Compound, System, Method, Remark, Result
bare Ir(111) slab, "I atom (bonded to Ti, and to 2 Ir of the surface; one of 2 alike) of intact adsorbed TiI4, adsorbed at an areal density of 0.98/nm²", r²SCAN+rVV10, "partly dissociated, with a bond stretched by over 18%; at best metastable, as a reacted form is lower", I-Ti bond distance 3.20 Å; length of the shortest bond from iodine to surface iridium 2.72 Å; maximum I–Ir bond distance to the substrate 2.76 Å; height above the topmost non-hydrogen atom of the adsorbate-free surface 2.4 Å
uncovered (111) face of CoSi2 with a terminal silicon–cobalt–silicon trilayer, "I atom (in I3Ti; bonded to Ti, and to Co and Si of the surface) of reacted TiI4 (split into I3Ti (on Co and Si) and I (on Co and Si)), adsorbed at an areal density of 0.91/nm²", r²SCAN+rVV10, other products may be lower, I-Ti bond distance 2.99 Å; adsorbate–surface I–Co bond length 2.64 Å; adsorbate–surface I–Si bond length 2.77 Å; height above the topmost non-hydrogen atom of the adsorbate-free surface 2.2 Å